Task: estimate the DFT (r2SCAN) result for a 2D form of YCl₃.
Answer: mean electron effective mass 1.96 electron masses

Task: estimate the DFT (PBE) result for Ga₃Sc₄BN₈ (No. 6).
Answer: mean electron effective mass 0.34 electron masses

Q: What does DFT (LDA) give for chalcopyrite CuBS₂ (-2.4% biaxial strain parallel to (001)) (remark: doubtful)?
A: The mean electron effective mass is 0.46 electron masses.

Task: estimate the DFT (PBE) result for hexagonal K₃Sb (external pressure of 1 GPa).
Answer: mean electron effective mass 0.13 electron masses

Task: estimate the PBE+D3(BJ) result for SnPtS4 (C2/m) (+2% biaxial strain in the (100) plane).
Answer: mean electron effective mass 0.39 electron masses

Q: What does PBE+D3 give for rocksalt NaI (ε_[111] = -4.5%, uniaxial)?
A: The mean electron effective mass is 0.27 electron masses.

Task: estimate the rev-vdW-DF2 result for B₂NP (No. 25) (external pressure of 1 GPa).
Answer: mean electron effective mass 0.80 electron masses

Task: estimate the DFT (PBEsol) result for ThPtSn (F-43m).
Answer: mean electron effective mass 0.31 electron masses

Task: estimate the DFT (PBE) result for HfLi₈O₆ (No. 148) (+2% biaxial strain parallel to (0001)).
Answer: mean electron effective mass 0.63 electron masses

Task: estimate the RPBE+D3 result for Ga4Al2As5Sb (Pm).
Answer: mean electron effective mass 0.04 electron masses

Task: estimate the PBE+D4 result for Zn₂CdMgO₄ (No. 38).
Answer: mean electron effective mass 0.17 electron masses

Q: What does BLYP give for Re₂AuNaO₈ (No. 82) (external pressure of 6 GPa)?
A: The mean electron effective mass is 0.79 electron masses.

Task: estimate the DFT (LDA) result for a sheet of HfTiS6 (+2% biaxial strain in its plane).
Answer: mean electron effective mass 0.57 electron masses

Q: What does r2SCAN+D3(BJ) give for PAsO₄ (No. 62) (-1% biaxial strain parallel to (100))?
A: The mean electron effective mass is 1.18 electron masses.

Task: estimate the DFT (PBEsol) result for CrMgO₄ (No. 63).
Answer: mean electron effective mass 2.62 electron masses

Q: What does revPBE give for AlBaSiH (No. 156) (+1% biaxial strain parallel to (0001))?
A: The mean electron effective mass is 0.28 electron masses.

Task: estimate the AM05 result for GeSi5N8 (Pm) (+2.4% biaxial strain in the (010) plane) (remark: doubtful).
Answer: mean electron effective mass 0.79 electron masses

Task: estimate the PW91 result for a 2D form of GeSe (biaxially strained in plane by +1.5%).
Answer: mean electron effective mass 0.23 electron masses

Task: estimate the PBE+D3(BJ) result for ZnIn2Te4 (I-4) (at 6 GPa) (remark: doubtful).
Answer: mean electron effective mass 0.22 electron masses

Q: What does GLLB-SC give for CdZn5S3Se3 (Cm) (+3% biaxial strain in the (100) plane)?
A: The mean electron effective mass is 0.16 electron masses.

Task: estimate the DFT (LDA) result for Hf₃SSe₅ (No. 146).
Answer: mean electron effective mass 0.45 electron masses

Q: What does r2SCAN+D3(BJ) give for In₆TeSe₂S₃ (No. 8) (ε_[100] = -3.6%, uniaxial)?
A: The mean electron effective mass is 0.14 electron masses.

Task: estimate the DFT (PBE) result for Lu₂YLaO₆ (No. 155).
Answer: mean electron effective mass 0.53 electron masses

Task: estimate the mBJ result for SnSiO₄ (No. 5) (-1.2% biaxial strain parallel to (010)).
Answer: mean electron effective mass 0.90 electron masses

Q: What does DFT (PBEsol) give for TiHfZn₂O₆ (No. 12)?
A: The mean electron effective mass is 1.21 electron masses.

Q: What does rev-vdW-DF2 give for Pb8SSe4Te3 (Pm)?
A: The mean electron effective mass is 0.13 electron masses.

Task: estimate the DFT (r2SCAN) result for AlScLa₂O₆ (No. 87) (+3% biaxial strain parallel to (001)).
Answer: mean electron effective mass 0.76 electron masses

Task: estimate the DFT (PBEsol) result for TiZrSr₂O₆ (No. 225).
Answer: mean electron effective mass 0.57 electron masses

Task: estimate the DFT (PBEsol) result for NbTaLi₂O₆ (No. 12) (remark: doubtful).
Answer: mean electron effective mass 3.48 electron masses

Task: estimate the rev-vdW-DF2 result for Ge₄Se₃Te (No. 6) (-1.2% biaxial strain parallel to (001)) (remark: doubtful: the gap is so narrow that the bands may be inverted).
Answer: mean electron effective mass 0.25 electron masses

Q: What does PBE+SOC give for SnPbK₂Cl₆ (No. 123)?
A: The mean electron effective mass is 0.15 electron masses.

Task: estimate the GFN1-xTB (tight binding) result for HfSi3C4 (P3m1) (at 10 GPa).
Answer: mean electron effective mass 3.23 electron masses